formula	theory	spacing [Å]
interface between Ag(001) and Ga₂O₃(100) (β-gallia type)	r²SCAN+rVV10	2.54
interface between In(101) and Hf-terminated orthorhombic perovskite-structured SrHfO₃(101)	r²SCAN+rVV10	2.41
interface between Ag(001) and β-YF3-structured YF₃(001)	r²SCAN+rVV10	2.28
interface between In(101) and C(0001) (graphite type)	r²SCAN+rVV10	3.65